Computed values

triclinic Cs$_{6}$Na$_{3}$Ir$_{3}$O$_{2}$Cl$_{16}$ (P1, #1), close pair / HSE06 hybrid DFT / length of lattice vector a 9.764 Å / b-axis length 10.07 Å / cell parameter along the c axis 9.724 Å / minimum O–O separation 2.808 Å
Ag5F6 (C2/m) / r2SCAN meta-GGA / average DOS within approximately ±0.4 eV of the Fermi level 0.432 states/eV per atom
trigonal HfNi$_{3}$Zn$_{2}$ (P-3m1, #164), Cu atom occupying a Zn lattice site (next to 3 Hf, 8 Ni and 3 Zn), 1 in 12 / DFT (PBEsol) / ΔE$_{sub}$ 0.40 eV
Sc2PdAg (P4/mmm), (110) surface, 7.0 Å film / r2SCAN+D3(BJ)-ATM / work function 3.49 eV
MgSc4Zr (P4/mmm) / r2SCAN meta-GGA / length of lattice vector a 3.245 Å / cell parameter along the c axis 13.73 Å
InGaBi2 (C2/m), (110) surface, 12.8 Å film / HSE06 hybrid DFT / work function 4.05 eV
rhombohedral BaTiO3 (R3m), Ca substituting for Ba, 1 in 9 / r2SCAN meta-GGA / ΔE$_{sub}$ 0.31 eV
Pb3Zr2SnO9 (Cm) / r2SCAN meta-GGA / E$_{form}$ -2.39 eV atom⁻¹